Within HSE06 hybrid DFT, missing O atom with 2 F atoms added, near the boundary of amorphous ZrO2 on amorphous SiO2 (0.3 Å into the amorphous ZrO2 from interface 1) (remark: one site in one model; not checked against measurements) is found to have an energy released on binding 2 free F atoms at constant charge 0 of 10.80 eV and a binding energy against dissociation into 2 free F atoms (positive = bound), at E_F = E_C of amorphous ZrO2 of 10.80 eV.

Within HSE06 hybrid DFT, an O-vacancy–2F complex near the interface of a HfO2 overlayer on Ge(001) (0.4 Å into the amorphous HfO2 from interface 1, the upper (001) face of Ge against HfO2) (remark: one site in one model; includes a wider rearrangement of the stack; not checked against measurements) is found to have an energy released on binding 2 free F atoms at constant charge 0 of 10.16 eV, an energy released on binding 2 free F atoms at constant charge -1 of 10.08 eV, an energy released on binding 2 free F atoms at constant charge -2 of 10.04 eV, a binding energy relative to 2 free F atoms (positive if bound), Fermi level at the VBM of Ge of 10.16 eV, an E_b relative to 2 isolated F atoms (E_b > 0 if bound), E_F at midgap of Ge of 10.16 eV and an E_b relative to 2 isolated F atoms (E_b > 0 if bound), E_F at the conduction band minimum of Ge of 10.16 eV.

a regular Si–Si bond with 2 extra F near the interface of SiO2 on Si0.75Ge0.25(001) strained to the silicon lattice (1.5 Å into the Si0.75Ge0.25 from interface 1) was studied in HSE06 hybrid DFT (remark: one site in one model; includes a wider rearrangement of the stack; not checked against measurements), where its energy released on binding 2 free F atoms at constant charge +2 equals 9.93 eV.